{"formula": "bare molybdenum(110)", "case": "reaction [C4H9S]* + ZnEt2 → Et* + [C4H9S]ZnEt* (ZnEt2 = diethylzinc) at a full inhibitor layer of butanethiol (bound by BuSH → C4H9S* + ½ H2; 5.9 per nm²), less one molecule per cell,, 1.54 nm² surface unit cell, gas-phase pressure of 10 Pa", "xc": "transition-state theory on optB88-vdW//r2SCAN+rVV10", "remark": "not checked against measurements; from a constrained structure, not a true saddle; the product can fall back, so it assumes a further step that takes 1 s; the separated products may be too high; the top may be a constrained point on the way into the layer; with estimated vibrations", "common logarithm of the net per-site reaction rate in s⁻¹ at 150 °C, competition from other reactions ignored": -9.5, "common logarithm of the net per-site reaction rate in s⁻¹ at 250 °C, competition from other reactions ignored": -10.3, "common logarithm of the net per-site reaction rate in s⁻¹ at 350 °C, competition from other reactions ignored": -10.8}
{"formula": "amorphous HfO2 with 6.7 F per nm²", "case": "reaction Hf(NMe2)4 → Hf(NMe2)3* + NMe2* (Hf(NMe2)4 = tetrakis(dimethylamido)hafnium), 1.19 nm² cell, gas at 10 Pa", "xc": "transition-state theory on optB88-vdW//r2SCAN+rVV10", "remark": "r2SCAN+rVV10 missed its lab check on sticking probabilities; a lower path may exist; one patch of a glass that a learned potential made; the product can fall back, so it assumes a further step that takes 1 s; the saddle may be that of another motion; the slab has a lower form", "common logarithm of the net per-site reaction rate in s⁻¹ at 150 °C, competition from other reactions ignored": 1.1, "common logarithm of the net per-site reaction rate in s⁻¹ at 250 °C, competition from other reactions ignored": 2.9, "common logarithm of the net per-site reaction rate in s⁻¹ at 350 °C, competition from other reactions ignored": 2.8, "common logarithm of the net per-site reaction rate in s⁻¹ at 450 °C, competition from other reactions ignored": 1.4}
{"formula": "bare (100) face of TiN", "case": "reaction [C4H9S]* + MoO2Br2 → Br* + [C4H9S]MoO2Br at a full inhibitor layer of butanethiol (bound by BuSH → C4H9S* + ½ H2; 5.6 per nm²), 1.78 nm² surface unit cell, gas-phase pressure of 10 Pa", "xc": "transition-state theory on r2SCAN+rVV10", "remark": "not checked against measurements; from a constrained structure, not a true saddle; other bonds change too; the reference layer relaxed to a lower form; the top may be a constrained point on the way into the layer; with estimated vibrations", "common logarithm of the net per-site reaction rate in s⁻¹ at 250 °C, competition from other reactions ignored": -16.9, "common logarithm of the net per-site reaction rate in s⁻¹ at 400 °C, competition from other reactions ignored": -13.5, "common logarithm of the net per-site reaction rate in s⁻¹ at 550 °C, competition from other reactions ignored": -11.3}
{"formula": "bare Cu(111)", "case": "reaction [C4H9S]* + Si(OH)(OtBu)3 → OH* + [C4H9S]Si(OtBu)3 (Si(OH)(OtBu)3 = tris(tert-butoxy)(hydroxy)silane) at a full inhibitor layer of butanethiol (bound by BuSH → C4H9S* + ½ H2; 6.1 per nm²), less one molecule per cell,, 1.48 nm² cell, gas at 10 Pa", "xc": "transition-state theory on optB88-vdW//r2SCAN+rVV10", "remark": "not checked against measurements; a surface atom is drawn up, over an unknown barrier; an inhibitor lifts off the surface, over an unknown barrier; from a constrained structure, not a true saddle; the final products' energy is unknown; with estimated vibrations", "common logarithm of the net per-site reaction rate in s⁻¹ at 150 °C, competition from other reactions ignored": -31.6, "common logarithm of the net per-site reaction rate in s⁻¹ at 250 °C, competition from other reactions ignored": -25.9, "common logarithm of the net per-site reaction rate in s⁻¹ at 350 °C, competition from other reactions ignored": -22.0}
{"formula": "amorphous SiO2 with 4.1×10¹⁴ OH/cm²", "case": "reaction O-[C10H23Si]* + MoO2Cl2 → O-MoOCl2(O[C10H23Si])* at a full inhibitor layer of (dimethylamino)dimethyl(octyl)silane (bound by SiMe2(nOct)(NMe2) + H* → SiC10H23* + C2H7N; 2.8 per nm²), 1.45 nm² surface unit cell, gas-phase pressure of 10 Pa", "xc": "transition-state theory on ωB97M-V//r2SCAN+rVV10", "remark": "not checked against measurements; an unconfirmed saddle; one patch of a glass that a learned potential made; the product can fall back, so it assumes a further step that takes 1 s; the slab has a lower form; with estimated vibrations", "common logarithm of the net per-site reaction rate in s⁻¹ at 250 °C, competition from other reactions ignored": -14.3, "common logarithm of the net per-site reaction rate in s⁻¹ at 400 °C, competition from other reactions ignored": -12.5, "common logarithm of the net per-site reaction rate in s⁻¹ at 550 °C, competition from other reactions ignored": -12.6}
{"formula": "bare Ru(0001)", "case": "reaction Ru-[C4H10Si]* + HfCl4 → Ru-HfCl3* + [C4H10Si]Cl at a full inhibitor layer of butylsilane (bound by SiH3(nBu) → SiC4H10* + H2; 6.3 per nm²), 1.57 nm² cell, gas at 10 Pa", "xc": "transition-state theory on optB88-vdW//r2SCAN+rVV10", "remark": "not checked against measurements; from a constrained structure, not a true saddle; the final products' energy is unknown; the reference layer relaxed to a lower form; with estimated vibrations", "common logarithm of the net per-site reaction rate in s⁻¹ at 150 °C, competition from other reactions ignored": -58.3, "common logarithm of the net per-site reaction rate in s⁻¹ at 250 °C, competition from other reactions ignored": -47.3, "common logarithm of the net per-site reaction rate in s⁻¹ at 350 °C, competition from other reactions ignored": -39.8}
{"formula": "Si(110):H with one Si–H bond per top-layer atom", "case": "reaction Si-H* + Si3H8 → Si-SiH2(SiH3)* + SiH4, 1.25 nm² surface unit cell, gas-phase pressure of 10 Pa", "xc": "transition-state theory on r2SCAN+rVV10", "remark": "this method missed its lab check on sticking probabilities; with estimated vibrations", "common logarithm of the net per-site reaction rate in s⁻¹ at 150 °C, competition from other reactions ignored": -25.7, "common logarithm of the net per-site reaction rate in s⁻¹ at 250 °C, competition from other reactions ignored": -20.9, "common logarithm of the net per-site reaction rate in s⁻¹ at 350 °C, competition from other reactions ignored": -17.6, "common logarithm of the net per-site reaction rate in s⁻¹ at 450 °C, competition from other reactions ignored": -15.2}
{"formula": "bare tungsten(110)", "case": "reaction MoF6 → MoF6* (between the inhibitors) at a full inhibitor layer of ethanol (bound by EtOH → C2H5O* + ½ H2; 6.7 per nm²), 1.48 nm² surface unit cell, gas-phase pressure of 10 Pa", "xc": "transition-state theory on r2SCAN+rVV10", "remark": "not checked against measurements; from a constrained structure, not a true saddle; the adsorbed precursor is ionized, so this holds only at about one per cell; the product can fall back, so it assumes a further step that takes 1 s; the top may be a constrained point on the way into the layer; with estimated vibrations", "common logarithm of the net per-site reaction rate in s⁻¹ at 250 °C, competition from other reactions ignored": 3.7, "common logarithm of the net per-site reaction rate in s⁻¹ at 400 °C, competition from other reactions ignored": 2.6, "common logarithm of the net per-site reaction rate in s⁻¹ at 550 °C, competition from other reactions ignored": 1.4}